First-principles data

We ran r2SCAN meta-GGA on Nd2Ni2In (P4/mbm) and found that its states at the Fermi level is 0.64 per eV per atom.

When Ca8NiCu2 (C2/m) is calculated with r2SCAN+rVV10, the states at the Fermi level is 0.74 per eV per atom.

We ran r2SCAN meta-GGA on Pd2PbBi (Cm) and found that its states at the Fermi level is 0.34 per eV per atom.

When RhPt3Ga2 (Pmc2_1) is calculated with r2SCAN meta-GGA, the states at the Fermi level is 0.42 per eV per atom.

We ran r2SCAN meta-GGA on Fe6CoAl (Cmmm) and found that its states at the Fermi level is 0.40 per eV per atom.

When Mn4PdS8 (C2/m) is calculated with r2SCAN meta-GGA, the states at the Fermi level is 0.31 per eV per atom.

When Ca3NiGa3Ge2 (P-62m) is calculated with r2SCAN meta-GGA, the states at the Fermi level is 0.27 per eV per atom.

When YScPd2 (P4/mmm) is calculated with r2SCAN meta-GGA, the states at the Fermi level is 0.61 per eV per atom.